Calculated properties

TaSiTe [P4/nmm], Br substituting for Te, 1 in 8; DFT (LDA) (remark: doubtful: it includes the strain energy of another functional's geometry); ΔE_sub: -0.03 eV
Hf2Au3Cu [P4mm], (110) surface, 7.4 Å film; DFT-r2SCAN; surface energy: 1.30 J m⁻²
Ba2CaTaO6 [C2/m]; DFT-PBEsol (remark: without LO-TO splitting); ω_max(Γ): 755 cm-1
Ba4AgIn [P4/mmm], (101) surface, 7.9 Å film; r²SCAN+SOC; N(E) within ~0.2 eV of EF: 0.938 states/eV per atom
orthorhombic SnAl4O7 [Pmn2_1, orthorhombic], substitutional gold impurity at the tin site, substituted fraction x = 1/4; DFT-HSE06; unit cell dimension a: 12.90 Å; lattice constant b: 5.182 Å; c: 5.028 Å; average bond length at the dopant site (3 nearest neighbors): 2.090 Å; ΔV/V (per-atom volumes): 2.012 %
orthorhombic Cd2GeAs4 [Pnma, orthorhombic]; mBJ (remark: doubtful: the k-points may have missed a band edge, or a crossing of bands); calculated largest gap near EF: 0.746 eV; calculated occupied-unoccupied gap: 0.746 eV
monoclinic K3GeSe3 [C2/m, monoclinic], substitutional lead impurity at the germanium site, substituted fraction x = 1/4; SevenNet-l3i5 (machine-learned potential); ΔE_sub: 0.73 eV
(110)-oriented tetragonal TiCo2Al3 surface [P4/mmm, tetragonal], 7.9 Å slab; DFT-PBEsol; net magnetization: 0.14 μ_B/atom